Calculated properties

a-InGaZnO4 cooled at a rate of 3 × 10¹² K/s, Ga atom (bonded to 4 O; 3.41 Å from the defect) at an O vacancy holding one H (charge -1; as H on metal; the missing O was bonded to 2 In and 1 Ga; nearest metals Ga at 1.5 Å, In at 1.8 Å, In at 2.3 Å, Zn at 3.1 Å and Zn at 3.2 Å) | LAK on r2SCAN geometries (remark: such values missed their lab check; a learned potential made the glass; it may ionize in a larger cell; metals trap two of the electrons, and in HSE06 such forms are almost never as stable as charge +1) | quadrupole interaction constant C_Q of the ⁷¹Ga nucleus -16.9 MHz